First-principles data

[PBE] orthorhombic perovskite strontium zirconate (No. 62), F_{O} (site 2 of 2), x_F = 8.33%: calculated largest spacing between adjacent energy levels near the Fermi level = 3.893 eV, calculated gap between the highest occupied and lowest unoccupied levels = 0.000 eV
[PBEsol] Fe-Ag compound Fe3Ag (No. 221): ħω_p (directional average) = 6.044 eV, bulk resistivity × MFP, directional mean = 6.946 10⁻¹⁶ Ω m², Poisson's ratio (Voigt–Reuss–Hill average) = 0.345, longitudinal sound velocity vl (polycrystalline) = 5.371 km/s, S-wave velocity of the polycrystalline material = 2.610 km/s, Debye temperature from elastic constants = 375.4 K
[PBE+D3(BJ)] TiSn2Se6 (R-3): volume per atom = 23.9 A^3/atom
[WC] GaAs (R-3m), (0001) surface, 6.7 Å film: electron affinity = 4.07 eV [measured: GaAs (F-43m): electron affinity = 4 eV]
[LDA] RuSeTe (No. 31), (100) face, 9.8 Å slab: work function φ = 5.17 eV
[PBE] europium yttrium selenide (EuY2Se4) (No. 122), Cd_{Y}, substitution level 1/8: calculated largest spacing between adjacent energy levels near the Fermi level = 0.582 eV, calculated gap between the highest occupied and lowest unoccupied levels = 0.000 eV
[PBE] Li3Cl2Br (No. 156), F_{i}[0], cell size N_atoms = 36: largest displacement magnitude among host-lattice atoms = 0.659 Å
[RPBE] gallium aluminum oxide (GaAlO3) (No. 155): electron effective mass = 0.29 mₑ
[revTPSS] ordered Zr0.5Ti0.5N (No. 166), H_{i}[0], 32-site supercell, all Δμ = 0 relative to the elemental phases (remark: doubtful: it includes the strain energy of another functional's geometry): E_form = 1.69 eV
[PET-MAD-S 1.6 (machine-learned potential)] Pd2GeSi (P21): volume per atom = 15.3 A^3/atom
[PBE] ordered Al0.25In0.75P0.25As0.5Sb0.25 (No. 6) (remark: doubtful): Debye temperature from elastic constants = 256.3 K
[r2SCAN] CuAu-ordered AlGaN2 (P-4m2), neutral N vacancy, 32-atom cell: M_tot per cell = 1 μ_B, max. atomic spin moment ms = 0.068 μ_B
[PBEsol] Pb2SnSe2Te (No. 107): volume per atom = 29.6 A^3/atom
[PBEsol] Ba2SnTiO6 (P4/mmm): volume per atom = 13.4 A^3/atom
[PBE] Si2CGe (P-4m2), neutral C vacancy, 32-atom cell: average outward movement of the atoms coordinating the defect site = -0.172 Å, largest displacement magnitude among host-lattice atoms = 0.309 Å
[PET-OMAD-S (machine-learned potential)] Cu-Al compound Cu4Al3 (No. 12): volume per atom = 12.8 A^3/atom
[PBE] yttrium scandium nitride (Y3Sc4N7) (No. 160), C_{N} (site 4 of 7), x_C = 4.76% (remark: doubtful): M_tot per cell = 0.205 μ_B, max. atomic spin moment ms = 0.043 μ_B
[PBEsol] Zn2HgSeTe2 (No. 156), Ga_{Zn} (next to 3 Se and 1 Te), substitution level 1/8: unit-cell parameter a = 4.336 Å, lattice constant c = 10.57 Å, average distance from the dopant site to its 4 nearest neighbors = 2.681 Å, atomic volume change ΔΩ/Ω0 = 1.498 %
[PBE] Ba2NaAgCu2O4 (No. 2), Pb_{Cu} (6-fold site), substitution level 1/6: unit-cell parameter a = 5.523 Å, length of lattice vector b = 6.534 Å, lattice constant c = 7.196 Å, average distance from the dopant site to its 2 nearest neighbors = 2.371 Å, atomic volume change ΔΩ/Ω0 = 5.434 %
[PBE] Pd-Ni-Ag-In compound PdNi6AgIn4 (No. 25): electronic density of states near the Fermi level (within about 0.4 eV) = 0.745 states/eV per atom
[LDA] Sn3PbSe2S2 (P4/mmm): isotropic shear modulus μ (Hill approximation) = 33.30 GPa, VRH Young's modulus = 85.30 GPa, Poisson's ratio (Voigt–Reuss–Hill average) = 0.281, longitudinal sound velocity vl (polycrystalline) = 4.069 km/s, S-wave velocity of the polycrystalline material = 2.246 km/s, Debye temperature from elastic constants = 255.9 K
[MACE-MPA-0 (machine-learned potential)] HfSi3O8 (No. 12), V_{O}[0] (site 3 of 3), 24-site supercell, all Δμ = 0 relative to the elemental phases: E_form = 6.89 eV
[rev-vdW-DF2] FeVN2Cl2 (No. 187), S_{N}, x_S = 12.5%: unit-cell parameter a = 3.143 Å, lattice constant c = 11.30 Å, mean dopant–nearest-neighbour distance = 2.433 Å, atomic volume change ΔΩ/Ω0 = 5.293 %
[rev-vdW-DF2] Al3GaNAs3 (No. 8): electron effective mass = 0.11 mₑ